Crystal & Space group & Functional & Remark & Energy of mixing from Al4C3 and Ga4C3 in the R-3m structure [meV/atom] \\
\hline
ordered Al$_{1.5}$Ga$_{2.5}$C$_{3}$ & Pm & LAK & doubtful: it includes the strain energy of another functional's geometry & 13.15 \\